First-principles data

Q: What does HSE06 give for orthorhombic iron silicide Fe11Si (Cmmm)?
A: The mean density of states in a window of roughly ±0.4 eV centred on EF is 0.351 states/eV per atom, the spin polarisation near the Fermi level is -34.85 % and the largest local magnetic moment (spin contribution) is 2.944 Bohr magnetons.

Q: What does LDA give for the (010) surface of monoclinic Ag2 S1 Te2 (C2/m) (8.5 Å slab)?
A: The calculated bandgap energy is 0.00 eV.

Q: What does r²SCAN give for the (001) surface of rock-salt YS (Fm-3m) (10.9 Å film)?
A: The mean density of states in a window of roughly ±0.2 eV centred on EF is 0.490 states/eV per atom.

Task: estimate the HSE12 result for the (110) surface of tetragonal germanium ditelluride (GeTe2) (I-42d) (8.3 Å slab).
Answer: calculated bandgap energy 0.63 eV
As measured, GeTe2 (phase not stated) has an optical gap of 0.7 eV (film, crystallised by annealing at 200 C, 100 nm thick, Tauc plot).

Q: What does r²SCAN give for rhombohedral MnFeIrAl intermetallic (R3m) (remark: doubtful: the run may have ended in a false, metastable or unconverged electronic or spin state)?
A: The spin polarisation near the Fermi level is -25.75 %.

Task: estimate the HSEsol result for Ag substituting for Pt in Ti2RhPtCu2Al2 (P-4m2) (1 in 4).
Answer: mean density of states in a window of roughly ±0.4 eV centred on EF 0.390 states/eV per atom

Q: What does GGA-PBEsol give for the (100) surface of tetragonal AgIn8 intermetallic (I4/mmm) (4.9 Å slab)?
A: The γ_surf is 0.57 J/m2.

Task: estimate the GGA-PBEsol result for Zr substituting for Au in TiAu2 (I4/mmm) (1 in 18).
Answer: substitution energy E_sub 1.17 eV